First-principles data

* orthorhombic Sc$_8$Ag$_4$Zn$_3$Cd in Fmm2, No. 42: DFT-r2SCAN volume 19.7 Å^3/atom
* monoclinic Sc$_4$TeSe$_5$ in C2, No. 5: SCAN (remark: doubtful: it includes the strain energy of another functional's geometry) enthalpy of formation -1.79 eV per atom
* tetragonal MoNi$_8$(100) surface in I4/mmm, No. 139, 14.9 Å film: DFT-HSE06 computed band gap 0.00 eV
* triclinic Ba$_3$CaW$_2$O$_6$F$_8$ in P1, No. 1: DFT-r2SCAN (remark: doubtful: it includes the strain energy of another functional's geometry) energy relative to the composition-weighted average of Ba$_2$WO$_3$F$_4$ and Ca$_2$WO$_3$F$_4$ in their Cc forms 4.694 meV per atom
* monoclinic Cs$_2$Tl$_3$Br$_5$ in C2/m, No. 12, neutral point defect V$_{Tl}$ (6-fold site), 30-atom cell, from the pure elements: PET-MAD-S 1.6 (machine-learned potential) energy of formation 1.68 eV
* tetragonal LaRuGe in P4/nmm, No. 129, neutral point defect H$_{i}$, 24-atom cell: DFT-HSE06 near-Fermi-level density of states (DOS, window half-width ≈ 0.4 eV) 0.531 states/eV per atom
* orthorhombic K$_2$NaI$_3$ in Immm, No. 71, neutral point defect V$_{Na}$, 30-atom cell: WC (remark: doubtful) net magnetic moment of the simulation cell (spin only) 0.387 μ_B, highest spin magnetic moment among all atomic sites 0.063 μ_B
* monoclinic La$_3$InSn$_3$(001) surface in C2/m, No. 12, 14.7 Å film: EV93 electron work function 2.60 eV
* orthorhombic Co$_2$PtCu$_2$(110) surface in Immm, No. 71, 4.2 Å film: DFT-HSE06 (remark: doubtful: it includes the strain energy of another functional's geometry) surface energy 1.28 J m-2
* hexagonal Sr$_2$PdGa$_3$ in P-6m2, No. 187: r2SCAN-L (remark: doubtful: it includes the strain energy of another functional's geometry) enthalpy of formation -0.61 eV per atom
* tetragonal Y$_2$Rh$_2$Au(100) surface in P4/mbm, No. 127, 3.6 Å film: DFT-r2SCAN (remark: doubtful) near-Fermi-level density of states (DOS, window half-width ≈ 0.2 eV) 0.616 states/eV per atom
* hexagonal CaVB$_4$(11-20) surface in P6/mmm, No. 191, 9.1 Å film: PET-MAD-S 1.6 (machine-learned potential) surface energy 2.06 J m-2